crystal	symmetry	case	theory	theoretical band gap E<sub>g</sub> [eV]
W<sub>2</sub>SnS<sub>6</sub>	No. 156	-3% (0001) biaxial strain, out-of-plane dimension fixed	vdW-DF2	0.00
Ni<sub>8</sub>Zn	No. 139	-	hybrid DFT (HSE06)	0.00